Simulation summary

hybrid DFT (HSE06) gives the (100) surface plane of orthorhombic scandium silicide (Sc2Si3) (Fdd2) (4.5 Å film) a work function of 3.2 eV.

hybrid DFT (HSE06) gives the (11-20) surface plane of rhombohedral niobium gallium carbide (Nb2GaC) (R-3m) (9.4 Å film) a work function of 3.6 eV.

DFT-PBEsol gives the (11-20) surface plane of trigonal ordered Ba0.5Sr0.5AgZn (P-3m1) (9.2 Å film) a work function of 3.0 eV.

DFT (r2SCAN) gives the (010) surface plane of orthorhombic niobium germanide (Nb5Ge) (Cmmm) (6.8 Å film) a work function of 5.0 eV.

DFT-PBEsol gives the (001) surface plane of orthorhombic Sc3Se2S (Immm) (11.4 Å film) a work function of 3.3 eV.

rev-vdW-DF2 gives the (001) surface plane of tetragonal magnesium rhodium germanide (MgRh4Ge6) (I-42m) (4.5 Å film) a work function of 5.0 eV.

hybrid DFT (HSE06) predicts that a (110) film of HfCu2In (about 9 Å thick) has a work function of 4.6 eV.

DFT (r2SCAN) gives the (010) surface of TiTaMo3 (Fmm2) (4.5 Å film) a work function of 4.6 eV.

DFT-PBEsol predicts that As replacing Te (site 1 of 3) in a sheet of ordered WSe0.5Te1.5 (1 in 18) (remark: doubtful) has a work function of 4.7 eV.

hybrid DFT (HSE06) gives a (100) film of MgLaIrGe2 (about 12 Å thick, with Sc for the outermost La) a work function of 3.9 eV.

DFT (r2SCAN) gives the (010) surface of MnFe4 (Fmmm) (7.8 Å film) (remark: doubtful) a work function of 4.9 eV.

HISS+SOC predicts that the (101) surface plane of tetragonal barium tin phosphide (Ba4SnP) (P4/mmm) (4.6 Å film) has a work function of 2.0 eV.

DFT (r2SCAN) gives the (110) surface plane of tetragonal Nb-In compound Nb5In (P4/mmm) (9.6 Å film) a work function of 4.6 eV.

optB88-vdW predicts that the (010) surface plane of orthorhombic strontium aluminum germanide (Sr3Al2Ge2) (Immm) (12.0 Å film) has a work function of 2.5 eV.

DFT (LDA) gives the (311) surface plane of auricupride (AuCu3) (4.5 Å film) a work function of 4.9 eV.

hybrid DFT (HSE06) gives the (100) surface plane of orthorhombic Ca-Pd compound Ca3Pd (Pnma) (7.7 Å film) a work function of 2.6 eV.

hybrid DFT (HSE06) gives the (10-10) surface plane of hexagonal scandium zinc aluminum germanide (Sc3ZnAl3Ge2) (P-62m) (17.6 Å film) a work function of 3.3 eV.

DFT (LDA) gives a sheet of PtNb2S6 (C2/m) (2 layers) a work function of 5.9 eV.

r²SCAN+D3(BJ) gives the (11-20) surface plane of trigonal Ru-Rh-Pt compound Ru3RhPt2 (P3m1) (8.1 Å film) a work function of 4.8 eV.

DFT-PBEsol gives the (11-20) surface plane of trigonal lanthanum bismuth sulfide (La3BiS2) (P-3m1) (4.3 Å film) a work function of 2.8 eV.

DFT-PBEsol gives the (110) surface plane of tetragonal cadmium tin sulfide (Cd4SnS5) (I4/mmm) (10.9 Å film) a work function of 4.3 eV.

HISS predicts that a (101) film of Sr2Ag2In (about 9 Å thick (on the ordered crystal's own axes), with Ba for the outermost Sr) has a work function of 2.4 eV.

DFT (LDA) gives the (11-20) surface plane of rhombohedral manganese cobalt silicide (Mn3Co3Si2) (R3m) (7.9 Å film) a work function of 4.3 eV.

DFT (r2SCAN) gives the (001) surface plane of monoclinic Ca-Pd-Au compound Ca2Pd2Au3 (C2/m) (19.2 Å film) a work function of 4.3 eV.

r²SCAN+D3(BJ) gives the (11-20) surface of SrRhZnIn (R3m) (4.4 Å film) a work function of 3.1 eV.

r²SCAN+D3(BJ) gives a 2D form of monoclinic tantalum tin sulfide (TaSnS4) (C2/m) (3 layers) (remark: doubtful) a work function of 5.8 eV.

DFT-PBEsol gives a (110) film of MgNbCo2 (about 9 Å thick, with Ni for the outermost Co) a work function of 4.2 eV.

hybrid DFT (HSE06) gives the (101) surface plane of tetragonal Nb-Pt-Al compound NbPt3Al2 (P4/mmm) (10.9 Å film) a work function of 4.5 eV.

vdW-DF-cx gives the (11-20) surface plane of rhombohedral Fe-Ga compound Fe3Ga2 (R-3m) (6.1 Å film) a work function of 4.5 eV.

hybrid DFT (HSE06) gives the (100) surface plane of orthorhombic Sr-Cu-Zn compound Sr2Cu2Zn (Immm) (4.2 Å film) (remark: doubtful) a work function of 2.5 eV.

DFT (r2SCAN) gives the (100) surface plane of tetragonal Ta-Rh-Al compound TaRh2Al (I4/mmm) (8.1 Å film) a work function of 4.7 eV.

r²SCAN+rVV10 gives the (10-11) surface plane of rhombohedral Fe-Co-Ni compound Fe2CoNi2 (R-3m) (8.6 Å film) a work function of 4.6 eV.